RbAgInF6 (space group C2) / DFT (r2SCAN) / ΔHf: -2.3 eV/atom
Na3Ag2AuF6 (space group C2/m) / DFT (r2SCAN) / volume: 15 Å^3/atom
TiN (space group F-43m) / DFT (r2SCAN) / bulk modulus: 215 GPa [measured: TiN (Fm-3m): bulk modulus = 270 GPa (polycrystal, 298 K)]
Pb2CdS3 (space group Immm) / DFT (r2SCAN) (remark: doubtful) / effective mass of electrons: 0.21 m_e
ordered Nb2.5Ta0.5Ir (space group P-4m2) / DFT-PBEsol / bulk resistivity at room temperature: 39 μΩ·cm
LaTiPt2Al (space group I-4m2) / MACE-MPA-0 (machine-learned potential) / lowest q = 0 optical phonon frequency ν_opt (minus sign if imaginary): 71.45 cm⁻¹
CoGa2Se4 (space group I-42m), -0.75% biaxial strain in the (001) plane / DFT (r2SCAN) / volume: 24 Å^3/atom
LiIn2SbS2 (space group I-4m2) / HSE12 / calculated direct band gap: 0.922 eV
Ba2CaS3 (space group Immm) / DFT-PBEsol / lowest q = 0 optical phonon frequency ν_opt (minus sign if imaginary): 69.89 cm⁻¹ / average high-frequency dielectric constant: 5.112 / static refractive index n(0) averaged over directions: 2.261
Cd2Mg2S3Se (space group Pmm2), pressurized to 3 GPa / WC / calculated direct band gap: 1.778 eV
Si5C (space group I-4m2), +0.75% (001) biaxial strain / OFR2 / density of states N(E) averaged over approximately EF ± 0.2 eV: 0.037 states/eV per atom / energy difference ΔE with respect to the unstrained lattice: 1.059 meV/atom / mean in-plane stress (negative in compression): 1.539 GPa
ordered Sc0.5In0.5N (space group P3m1), -4.5% strain applied along the [1-100] axis / r²SCANh / calculated band-gap energy: 2.2 eV
Ba2AgAuSb2 (space group Pc), -0.5% strain applied along the [100] axis / DFT (r2SCAN) / energy difference ΔE with respect to the unstrained lattice: 0.136 meV/atom / σ (uniaxial, tension positive): -0.277 GPa
ScInPbCl6 (space group P312) / PET-OMat-S (machine-learned potential) (remark: without LO-TO splitting) / maximum zone-center phonon frequency (no LO-TO splitting): 257 cm⁻¹
BeLiVO4 (space group I-4), +0.75% (100) biaxial strain / DFT (r2SCAN) / c lattice constant: 7.687 Å / theoretical density: 2.796 g cm⁻³ / ⟨dNN⟩: 1.699 Å / shortest Li nearest-neighbour distance: 2.042 Å / longest Li–neighbour distance in the first coordination sphere: 2.046 Å / relative change in the (100) interplanar spacing: -0.525 %
KTlPb2Br6 (space group R3) / DFT-PBEsol / volume: 37 Å^3/atom